Computed values

compound; symmetry; system; theory; remark; result
Pb2CGe; R3m; under uniaxial strain of +1.5% in the [0001] direction, other dimensions fixed; DFT (PBEsol); -; "near-Fermi-level density of states (DOS, window half-width ≈ 0.2 eV) 0.271 states/eV per atom; average Fermi velocity 5.773 10⁵ m/s; E_strain 1.795 meV/atom; uniaxial stress (+ tensile, − compressive) 1.470 GPa"
NaAlSiO4; I-4; -; SevenNet-l3i5 (machine-learned potential); -; lowest Γ-point phonon frequency excluding acoustic modes (imaginary reported as negative) 127.4 1/cm
lanthanum platinum indium silicide (La2Pt4InSi3); P-4m2; ε_biax = +2% in the (001) plane; DFT (PBEsol); -; theoretical band gap 0.00 eV
ordered Al0.5In0.5Bi2Se4; P2/m; -2% [100] uniaxial strain; DFT (PBEsol); doubtful: it relaxed to a cell whose proportions differ from the given one's by over 8%; "near-Fermi-level density of states (DOS, window half-width ≈ 0.4 eV) 0.419 states/eV per atom; E_strain 1.728 meV/atom; uniaxial stress (+ tensile, − compressive) -1.080 GPa"
Mg5ZnSTe5; P3m1; -; r²SCAN+SOC; -; harmonic mean of the directional hole effective masses 0.386 m₀
lithium platinum chloride (Li2PtCl6); Fm-3m; -; DFT (PBEsol); -; harmonic mean of the directional hole effective masses 1.964 m₀
Y3IrAl3SnGe; P-6; +0.75% [11-20] uniaxial strain; r2SCAN meta-GGA; -; theoretical band gap 0.00 eV
TaNi5; F-43m; -; EAM (force field); -; "longitudinal wave velocity of the polycrystalline aggregate 4.679 km/s; polycrystalline transverse sound velocity 2.398 km/s; θD^el 350.6 K"
K3MnCl5; I4/mcm; -; PET-OMat-S (machine-learned potential); -; lowest Γ-point phonon frequency excluding acoustic modes (imaginary reported as negative) -33.08 1/cm
TaTi4S6Se4; P3m1; -; HSE06 hybrid DFT; doubtful: it includes the strain energy of another functional's geometry; E_form -1.30 eV atom⁻¹
Ag5Pd5Sn2 intermetallic; Pmmm; -; r2SCAN meta-GGA; -; "unit cell dimension a 4.176 Å; unit-cell edge length b 4.178 Å; c-axis lattice parameter 11.66 Å; density 10.69 g cm⁻³; average nearest-neighbor distance 2.820 Å"
barium uranium gold sulfide (Ba2UAu2S5); C2/m; -; PET-OMat-S+D3(BJ) (machine-learned potential); -; bulk modulus B 55 GPa